MACE-MPA-0 (machine-learned potential) run on N8 Ti5 Zr1 [Cmmm, #65] finished: lowest optical phonon at the zone centre (negative if imaginary) = -273.3 cm⁻¹
PET-OMAD-S (machine-learned potential) run on As2 Ba2 Mg1 [Ibam, #72] finished: lowest optical phonon at the zone centre (negative if imaginary) = 57.75 cm⁻¹